Calculated properties

Q: What does r2SCAN ΔSCF give for Cr on La's site in hexagonal La2O3 (space group P-3m1) (charge +3, atom: O with 1 Cr at 1.65 Å and 3 La at 2.76 to 3.23 Å, 1.6 Å from the defect) (remark: such values missed their lab check)?
A: The initial-state contribution to the O 1s core-level shift relative to the same site in the perfect crystal is 3.16 eV.

Q: What does r2SCAN ΔSCF on r2SCAN+rVV10 geometries give for an O atom (bonded to 2 H, and to Si of the surface) of intact adsorbed H2O on adsorbate-free β-Si3N4(10-10) (adsorbate coverage of 0.76 per nm²) (remark: not checked against measurements)?
A: The O 1s BE shift, initial-state part (reference: O bonded to 2 H in gas-phase H2O) is 5.10 eV.

Task: estimate the r2SCAN ΔSCF on r2SCAN+rVV10 geometries result for an O atom (in O3; bonded to 2 O) of reacted O3 (turned into CH3O3 (with CH3 from the slab, on Si)) on amorphous SiO2 with 2.1 OSiMe3 and 2.1 OH per nm² (coverage 0.69 per nm²) (remark: its lab check passed, but had no case like this; one small patch, and a learned potential made the glass; the surface is metastable, as it has a lower form; other products may be lower).
Answer: O 1s XPS shift due to initial-state effects, measured from the substrate's own peak 2.44 eV

Q: What does PBEsol ΔSCF on HSE06 geometries give for an O atom (bonded to 1 W at 1.78 Å and 1 Zn at 2.15 Å with an angle of 102°; bonded to the added W; 6.3 Å into the amorphous In3GaZn2O8 from the other interface) at W on In's site with added H (charge +3; spin moment 1 μB; 7.0 Å into the amorphous In3GaZn2O8 from the interface) in a stack of amorphous In3GaZn2O8 with an amorphous Al2O3 overlayer (remark: atoms' shifts narrowly missed their lab check; one small model of the interface; includes a wider rearrangement of the stack)?
A: The initial-state component of the O 1s binding-energy shift, referenced to the average peak position inside the pristine a-In3GaZn2O8 is 1.69 eV and the O 1s binding energy shift arising from final-state effects, relative to the average line inside the amorphous In3GaZn2O8 in the absence of the defect is -0.61 eV.